First-principles data

SiO₂(101) surface (α-cristobalite) bearing 4.9 OH/nm² as single silanols, reaction O-SiMe2(NMe2)* + O → O-SiMe2(NMeCH2)* + OH (hydrogen abstraction by a radical; following O-H* + SiMe2(NMe2)2 → O-SiMe2(NMe2)* + HNMe2; the grafted Si is bonded to one O of the surface), 1.63 nm² supercell | r2SCAN+rVV10 | zero-point correction to the reaction energy (from the separated reactants to the separated products): -0.13 eV
clean Mo(110) vs. β-Si₃N₄(0001) bearing 6.0 OH/nm² and 6.0 NH/nm², initial uptake of MoCl5 after the inhibitor butanal (100 Pa; a layer with a one-molecule gap in each cell wherever it stays), precursor partial pressure 10 Pa | transition-state theory on optB88-vdW//r2SCAN+rVV10 (no better than guessing on published processes) (remark: r2SCAN+rVV10 missed its lab check on sticking probabilities; first steps on ideal surfaces, not a film's selectivity; the limits are for a further step that takes 1 s or no time; the slab has a lower form; this approach missed its lab check on selectivity; uptake on Mo(110) is rough; uptake on hydroxylated Si3N4 may be too high) | lower limit of log10 of the uptake rate on Mo(110) over that on hydroxylated Si3N4 (250 °C): -2.9 | lower limit of log10 of the uptake rate on Mo(110) over that on hydroxylated Si3N4 (400 °C): 0.2 | lower limit of log10 of the uptake rate on Mo(110) over that on hydroxylated Si3N4 (550 °C): -1.1 | upper limit of log10 of the uptake rate on Mo(110) over that on hydroxylated Si3N4 (250 °C): 4.1 | upper limit of log10 of the uptake rate on Mo(110) over that on hydroxylated Si3N4 (400 °C): 4.2 | upper limit of log10 of the uptake rate on Mo(110) over that on hydroxylated Si3N4 (550 °C): 4.2
InP (F-43m), coherent twin boundary on (111), a rotation twin, under 2% compressive biaxial strain in the plane, repeated every 34 Å | HSE06 on r2SCAN geometries (remark: not checked against measurements; a shift away from the gap comes only from the repetition) | calculated band gap narrowing: -0.003 eV | valence band edge relative to the perfect crystal's: 0.005 eV | conduction band edge relative to the perfect crystal's: 0.008 eV
bond scission of adsorbed MoBr₃ that gives MoBr₂* and Br* on molybdenum (111) | harmonic transition-state theory on rev-vdW-DF2 (remark: this method missed its lab check on barriers; the saddle is mainly another motion than the bond's breaking) | log10 of the forward rate constant in s⁻¹ (200 °C): 11.2 | log10 of the forward rate constant in s⁻¹ (300 °C): 11.4 | log10 of the forward rate constant in s⁻¹ (400 °C): 11.5 | log10 of the backward rate constant in s⁻¹ (300 °C, per site at unit coverages): 9.7
amorphous InZnO_x (In/Zn = 2/1), In atom (neighbours O at 2.02, 2.05, 2.09 and 2.13 Å; nearest metal In at 3.22 Å; 2.42 Å from the defect) at an O vacancy (charge +2; the missing O was bonded to 3 In; nearest metals In at 2.2 Å, In at 2.4 Å, In at 2.6 Å, In at 3.2 Å and Zn at 3.3 Å) | DFT (r2SCAN) (remark: such values missed their lab check, which had only other elements; a learned potential made the glass; the sign means little, as η is near 1) | quadrupole coupling C_Q of ¹¹⁵In: 203 MHz | field-gradient asymmetry η: 0.98
bond scission of adsorbed CHCCHC that gives CCHCC* and H* on ruthenium (10-15) | optB88-vdW//rev-vdW-DF2 (remark: the same calculation in rev-vdW-DF2 missed its lab check) | activation barrier from the adsorbed reactant: 0.81 eV
(2×1) Ge(100) with one hydrogen atom chemisorbed on each atom of the surface dimers, etch step (*Ge)2(*GeH)GeH + H2O(g) + NH3(g) → (*Ge)2(*GeH)Ge(OH) + H2(g) + NH3(g) (H2O replacing H, with NH3 as the proton's relay), cell area 1.28 nm² | HSE06-D3(BJ)//r2SCAN+rVV10 (remark: its k-points omit Γ, so the gap may be too wide) | lowest unoccupied level of the slab (after the step, with any gaseous product gone, relative to vacuum): -3.40 eV
reconstruction of the clean β-phase Ga₂O₃ (010) face, with 0.7 O removed per nm² and 2 Cl put in place of each, 1.37 nm² supercell | r2SCAN+rVV10 (remark: a rebuilt layer, which a real surface needn't reach) | highest occupied level of the slab's upper half (relative to vacuum): -6.83 eV | lowest unoccupied level of the slab's upper half (relative to vacuum): -4.67 eV
Si(CH3)2(N(C(CH3)(NCH(CH3)2))(CH(CH3)2)) adsorbed on Cu(111) | rev-vdW-DF2 | net Bader charge on the adsorbate: 0.01 e | work function change on adsorption (one adsorbate per 1.41 nm²): -1.20 eV | highest harmonic wavenumber of the adsorbate: 3094 cm-1
a-In–Ga–Zn–O with cation ratio In:Ga:Zn = 3:1:1, O atom (bonded to 3 In and 1 Ga; 3.36 Å from the defect) at interstitial H (charge +1; as a hydroxyl; nearest metals In at 2.4 Å, In at 2.8 Å, Zn at 2.8 Å, In at 2.8 Å and In at 2.9 Å) | DFT (r2SCAN) (remark: such values missed their lab check; a learned potential made the glass) | quadrupole coupling C_Q of ¹⁷O: 1.70 MHz | field-gradient asymmetry η: 0.76
Al (Fm-3m), Ir on Al's site at the intrinsic stacking fault on (111) | r2SCAN (VASP) (remark: a relaxation didn't converge) | relaxation volume (far from the fault): -7.3 Å³
gas-phase oxidative addition of H₂O to Ni(PF₃)₃ to form NiH(OH)(PF₃)₃ | ωB97X-D3(BJ) (remark: a species has a lower, rearranged form) | reaction entropy at 298 K and 1 bar: -141.0 J/(mol K) | zero-point contribution to the reaction enthalpy: 1.4 kJ/mol
Si(111), with one H on each top Si atom, etch step (*Si)3Si• + ClF3(g) → (*Si)3SiF + ClF2(g) (the dangling bond taking F from ClF3), 1.15 nm² cell | r2SCAN+rVV10 (remark: not checked against measurements; includes a rearrangement after desorption; other bonds change too) | desorption energy of the gaseous product: -0.48 eV
amorphous-phase InGaZnO₄, reaction In-O + H2O → In-OH + H-O of one molecule with one In-O bond, at one 2.09 Å bond picked as typical, with the attacked In bonded to 5 O, and the leaving O to 1 Ga, 1 Zn and 1 In at angles of 102° and 137° to the bond | r2SCAN+rVV10 (remark: this method missed its lab check on reaction energies; a learned potential made the glass; other bonds change too; the search is unsure in glasses with a metal; the attacked bond doesn't fully break; the search may have missed a lower form) | reaction energy (from the free gas and the empty glass, negative if favourable): 0.99 eV
Ir3 supported on (2×1)-reconstructed Si₀.₅Ge₀.₅(100) with a single H bonded to each atom of every surface dimer, lowest-energy configuration found, surface reaction allowed | r2SCAN+rVV10 (remark: may include a change of the surface itself; it reacts with the surface, and a lower structure may well be missing) | shortest Ir-Ir distance within the cluster: 3.03 Å | shortest distance to a surface H atom: 1.59 Å | net Bader charge on the cluster: -3.22 e | net Hirshfeld spin moment on the cluster: 0.3 μB | adhesion energy against the free cluster frozen in this shape (positive if bound): 16.73 eV
HfF₄(100) facet, top Hf atom (originally bonded to 6 F) carrying 2 acnac (the surface has 2 F fewer; acnac = 4-iminopent-2-en-2-olate), 1.52 nm² supercell | r2SCAN+rVV10 (remark: a state may be metastable) | Bader charge of the Hf atom: 2.84 e | total Bader charge of the ligands: -1.04 e | outward displacement of the Hf atom: 0.24 Å | length of the Hf atom's shortest bond to the surface: 2.09 Å | number of the Hf atom's remaining bonds to the surface: 5